formula, space group, case, theory, remark, substitution energy [eV]
monoclinic ordered In0.5Sc0.5N, #8, "germanium replacing nitrogen (site 2 of 6), 1 in every 18 substituted", PBEsol, -, 3.7
monoclinic YSc5N6, #10, "gallium replacing scandium (site 1 of 3), 1 in every 10 substituted", LDA, doubtful: it includes the strain energy of another functional's geometry, 4.6
monoclinic MgCd2S2Se, #8, "phosphorus replacing sulfur (next to 3 Cd and 1 Mg), ε_biaxial = -2.4%, strain plane (11-20) in the ordered-cell basis, doping level 1/8", PBE, doubtful: it includes the strain energy of another functional's geometry, 2.6
cubic Fe7Co, #229, "nickel replacing cobalt, 1 in every 4 substituted", PBEsol, -, 0.3